{"formula": "BiBr6Sb", "sg": "R3, No. 146", "xc": "optB88-vdW", "volume [Å^3/atom]": 35}
{"formula": "Ba2O9SnSrZr2", "sg": "Cmmm, No. 65", "xc": "MACE-MPA-0 (machine-learned potential)", "volume [Å^3/atom]": 15}
{"formula": "Ge5PbSi3Sn", "sg": "P1, No. 1", "xc": "PET-OMat-S (machine-learned potential)", "volume [Å^3/atom]": 25}
{"formula": "MoW5", "sg": "Cmmm, No. 65", "xc": "PET-MAD-S 1.6 (machine-learned potential)", "volume [Å^3/atom]": 16}
{"formula": "F4ScTl", "sg": "P4/mmm, No. 123", "xc": "r²SCAN", "volume [Å^3/atom]": 18}
{"formula": "Cu3LaNi2", "sg": "Cmmm, No. 65", "xc": "LDA", "volume [Å^3/atom]": 14}
{"formula": "CIn2S", "sg": "P3m1, No. 156", "xc": "MACE-MPA-0 (machine-learned potential)", "volume [Å^3/atom]": 21}
{"formula": "HfS2Se2Sn", "sg": "Cm, No. 8", "xc": "LDA", "volume [Å^3/atom]": 23}